Simulation summary

Compound, Space group, System, Functional, Remark, Result
aqueous etching of the Ge-Ge bond of a corner Ge(OH)-Ge on a ten-atom germanium cage capped with H (a cluster model of a (111) germanium face) by OH⁻, -, "microsolvated by 3 additional H2O, c(etchant) = 1 mol/L, direct path without an adduct", LC-ωPBE-D3(BJ)/SMD//B3LYP-D4, this method missed its lab check, "Gibbs energy of the reactant complex relative to the separated reactants (25 °C) 15.4 kJ/mol; Gibbs energy of the intermediate relative to the separated reactants (with the bond broken and a new group on the center, 25 °C) 78.2 kJ/mol; Gibbs energy of the second transition state relative to the separated reactants (H transfer, 25 °C) 106.0 kJ/mol; Gibbs energy of the product complex relative to the separated reactants (25 °C) 36.3 kJ/mol"
IrAl, Pm-3m, "Pt migration by the vacancy mechanism, on Al's site, paired with a vacancy of Al", DFT-r2SCAN, not checked against measurements; the ideal crystal is unstable in this method; may not be converged with the cell's size, solute-vacancy binding energy (positive if they attract) -0.25 eV
anatase TiO2, -, "nickel incorporated on the titanium sublattice, spin magnetic moments of 0 and 1 μB in charge states 0 and -1, respectively", DD-r2SCAN, the same atoms are lower as another defect, mass-weighted displacement ΔQ between the charge states (0/-1) 1.35 amu^½ Å; largest displacement of an atom between the charge states (0/-1) 0.10 Å
uncovered (0001) face of ruthenium, -, "band of the rock of CH3 bonded to Si (mixed with the rock of CH3 bonded to Ru and Si; one mode per cell) at the reacting site after the step SiHMe3 → SiMe3* + H*, 1.0 nm² surface cell", DFT-PBEsol, such values missed their lab check in r2SCAN+rVV10; the product may have lower forms, harmonic wavenumber 785 cm-1